Simulation summary

ωB97X-D3(BJ) run on gaseous SiCl3(hmds)⁻, doublet, anion of: (bis(trimethylsilyl)amino)trichlorosilane finished: center-to-ligand d_min(Si–Cl) = 2.118 angstrom, maximum centre-to-ligand Si–Cl distance = 2.304 angstrom, distance between the central Si atom and a coordinating N atom = 1.749 angstrom, smallest Cl-Si-Cl angle (at the central atom) = 95 degrees, largest Cl-Si-Cl angle (at the central atom) = 158 degrees, smallest Cl-Si-N angle (at the central atom) = 97 degrees